We ran MACE-MPA-0+D3(BJ) (machine-learned potential) on Se-site Br (Br_Se) (site 1 of 2) in 3R-gallium(II) selenide (+2% (0001) epitaxial strain, dopant fraction 1/14) and found that its substitution energy is -0.05 eV. When Pd substituting for Ni (next to 8 Al) in MnNi3Al2 (P4/mmm) (1 in 12) is calculated with PBEsol, the substitution energy is -0.33 eV. When N substituting for Se in Pb2SSe (Pmmn) (1 in 8) is calculated with PET-MAD-S 1.6 (machine-learned potential), the substitution energy is 3.07 eV. We ran LDA on Si-site Al (Al_Si) (next to 2 Ge, 3 Si and 5 W) in W₃Ge₂Si₄ (C2/m) (1/12 substitution) (remark: doubtful: it includes the strain energy of another functional's geometry) and found that its substitution energy is 0.14 eV. When Nb-site W (W_Nb) in Hf₅NbC₆ (P3̄m1) (1/4 substitution) is calculated with PET-MAD-S 1.6 (machine-learned potential), the substitution energy is 1.56 eV. When S-site Br (Br_S) (next to 1 Hg and 3 Zn) in ordered Hg₀.₅Zn₀.₅S (P6₃mc) (1/16 substitution) is calculated with PET-OMAD-S (machine-learned potential), the substitution energy is 0.19 eV. We ran AM05 on Pb-site Li (Li_Pb) (site 6 of 6) in Pb₆SSe₃Te₂ (P3m1) (1/18 substitution) (remark: doubtful: it includes the strain energy of another functional's geometry) and found that its substitution energy is -0.37 eV. When Ca-site Y (Y_Ca) in CaSi₂ (calcium disilicide) (C2/m) (1/12 substitution) is calculated with r²SCAN, the substitution energy is -0.19 eV. We ran r²SCAN on Ge-site Bi (Bi_Ge) in GeSi₂O₆ (C2) (1/4 substitution) (remark: doubtful: it includes the strain energy of another functional's geometry) and found that its substitution energy is 4.04 eV. We ran PBE on As substituting for S (site 4 of 4) in Cd2Zn3S4Se (Cm) (1 in 12) and found that its substitution energy is 2.26 eV. When Ga-site Si (Si_Ga) in InGa₂N₃ (I4̄m2) (at a (001) biaxial strain of +2% (ordered structure's axes), site fraction 1/10) is calculated with PBEsol, the substitution energy is -0.70 eV. When Ge-site Ga (Ga_Ge) in GeSi₂C₂Sn (I4̄m2) (1/5 substitution) is calculated with PBE+D3 (remark: doubtful: it includes the strain energy of another functional's geometry), the substitution energy is 0.29 eV.